{"compound": "TiRhIr4", "space_group": "Cmmm, no. 65", "method": "r2SCAN", "calculated VBM–CBM gap [eV]": 0.0}
{"compound": "LaIr2P", "space_group": "P6222", "method": "r2SCAN", "real part of the dielectric function at 633 nm": 16, "absorptive part ε2 of the complex permittivity for 633 nm light": 25}
{"compound": "PtAsS4", "space_group": "C2/m, no. 12", "method": "r2SCAN+rVV10", "minimum platinum–sulfur bond distance d_min [Å]": 2.38, "minimum arsenic–sulfur bond distance d_min [Å]": 2.47}
{"compound": "Pd7Pt2", "space_group": "P-31m", "method": "r2SCAN", "incompressibility [GPa]": 201}
{"compound": "GeP2", "space_group": "Pa-3, no. 205", "method": "r2SCAN", "electronic density of states at the Fermi level N(EF) [per eV per atom]": 0.22}
{"compound": "CdCo4O8", "space_group": "C2/m", "method": "r2SCAN+U", "magnetic moment per atom [μ_B/atom]": 0.0}
{"compound": "NaMoO2(PO4)", "space_group": "P21/c, no. 14", "method": "r2SCAN", "minimum phosphorus–oxygen bond distance d_min [Å]": 1.52, "minimum molybdenum–oxygen bond distance d_min [Å]": 1.70, "minimum sodium–oxygen bond distance d_min [Å]": 2.34}
{"compound": "Sr3TiVO7", "space_group": "I4mm", "method": "r2SCAN+U", "average Bader volume per Sr atom [Å³]": 16.0, "average Bader volume per Ti atom [Å³]": 6.6, "average Bader volume per V atom [Å³]": 6.6, "average Bader volume per O atom [Å³]": 13.1}
{"compound": "Ta2NiSi2", "space_group": "C2/m, no. 12", "method": "r2SCAN", "cell volume per atom [Å³ per atom]": 14}
{"compound": "CaPt2Al4", "space_group": "Pnma, no. 62", "method": "r2SCAN", "width of the photon-energy range with hyperbolic dispersion [eV]": 0.00, "interband ε2 averaged over 800–2500 nm": 52}
{"compound": "LiMnFeF6", "space_group": "P321, no. 150", "method": "r2SCAN+U shifted to the HSE06 gap", "real part of the refractive index at 589 nm with the electric field perpendicular to c": 1.66, "nc(589 nm)": 1.68}
{"compound": "Y2AgS", "space_group": "Cmcm, no. 63", "method": "r2SCAN", "imaginary dielectric function ε2 (interband only) at 0.5 eV": 60, "imaginary dielectric function ε2 (interband only) at 0.75 eV": 45, "imaginary dielectric function ε2 (interband only) at 1 eV": 26, "imaginary dielectric function ε2 (interband only) at 1.25 eV": 19, "imaginary dielectric function ε2 (interband only) at 1.5 eV": 15, "imaginary dielectric function ε2 (interband only) at 2 eV": 8.2}